We ran DFT (LDA) on SnPb2O4 in #1 (+1.5% biaxial strain in the (001) plane) and found that its ΔE vs. the undeformed cell is 2.635 meV atom⁻¹ and its avg. in-plane stress (+ = tension) is 1.694 GPa. When LaCu2ZnHg in #22 is calculated with DFT-HSE06, the volume is 20.0 Å^3/atom. We ran DFT-r2SCAN on wurtzite ZnTe in P63mc (+3.38% shear strain between [0001] and [1-100]) and found that its ΔE vs. the undeformed cell is 2.131 meV atom⁻¹ and its τ is 0.703 GPa. We ran HISS on WMo2 in #65 and found that its average DOS within approximately ±0.2 eV of the Fermi level is 0.361 states/eV per atom. We ran DFT-HSE06 on zinc-blende AlSb (+1.5% shear strain between [110] and [001]) and found that its computed bandgap energy is 1.69 eV. Experiment gives unstrained AlSb (F-43m) a band gap of 1.6 eV (300 K). We ran r²SCAN+SOC on NbNi3 in #59 (-1.6% biaxial strain in the (010) plane) and found that its average DOS within approximately ±0.2 eV of the Fermi level is 0.634 states/eV per atom, its ΔE vs. the undeformed cell is 8.458 meV atom⁻¹ and its avg. in-plane stress (+ = tension) is -6.948 GPa. When Ga6P3Sb2As in Cm is calculated with PET-MAD-S 1.6 (machine-learned potential), the volume is 23.3 Å^3/atom. We ran SevenNet-l3i5+D3(BJ) (machine-learned potential) on Sr2ZnO2ClBr in #107 and found that its E_form is -2.35 eV atom⁻¹. When CsBrCl2 in #194 is calculated with DFT (LDA), the volume is 45.8 Å^3/atom. We ran DD-RSH-CAM on Mg3HgS4 in #215 (at 4 GPa) and found that its computed direct gap E_g,dir is 3.794 eV. When RbK3In4Pb2Sn2 in #107 is calculated with DFT-r2SCAN, the volume is 34.9 Å^3/atom. We ran DFT-HSE06 on IrNiGe4 in #123 and found that its E_form is -0.24 eV atom⁻¹. When Cd2Be2S3Se in #38 (at 10 GPa) is calculated with DFT (LDA), the computed bandgap energy is 1.55 eV. We ran PET-OMat-S+D3(BJ) (machine-learned potential) on Mg2In2S2Se3 in P-3m1 and found that its modulus of rigidity (Hill average) is 15.26 GPa, its E_VRH is 40.00 GPa, its elastic stiffness constant C11 is 75.24 GPa, its elastic stiffness constant C12 is 33.96 GPa, its elastic stiffness constant C13 is 15.54 GPa and its elastic stiffness constant C33 is 49.51 GPa. We ran HSE03+SOC on Au6LiAg in Cmmm and found that its average DOS within approximately ±0.2 eV of the Fermi level is 0.239 states/eV per atom. When Ge2Sb2Se5 in #160 is calculated with DFT (LDA) (remark: doubtful: the gap is so narrow that the bands may be crossed or inverted), the computed bandgap energy is 0.08 eV. We ran PET-OMat-S (machine-learned potential) on CuAu-ordered GaAlN2 in #115 and found that its volume is 11.2 Å^3/atom. We ran DFT-PBEsol on ScTi3 in #194 and found that its average DOS within approximately ±0.2 eV of the Fermi level is 0.995 states/eV per atom. We ran MACE-MPA-0 (machine-learned potential) on MgTlO6I in #149 (at 12 GPa) and found that its lowest optical-branch frequency at the BZ center (negative for an imaginary mode) is 88.54 cm⁻¹. We ran DFT-PBEsol on BiAsO4 in Pbcn and found that its modulus of rigidity (Hill average) is 46.72 GPa, its E_VRH is 124.5 GPa, its Poisson's ratio (Hill) is 0.332, its longitudinal acoustic velocity (polycrystalline average) is 5.028 km/s and its shear sound speed (polycrystalline) is 2.519 km/s. We ran AM05 on Nb2CuCS2 in P3m1 (at 5 GPa) and found that its average DOS within approximately ±0.2 eV of the Fermi level is 0.276 states/eV per atom. We ran DFT-HSE06 on Ag2LaPtGa in #107 (on the lattice of Mg2LaPtGa) and found that its average DOS within approximately ±0.2 eV of the Fermi level is 0.388 states/eV per atom. When Cd2Sn2P3Sb in C2 is calculated with DFT-HSE06, the computed direct gap E_g,dir is 0.767 eV. When Ca4PNBr2 in #10 is calculated with DFT-r2SCAN (remark: without LO-TO splitting), the ω_max(Γ) is 379 cm⁻¹.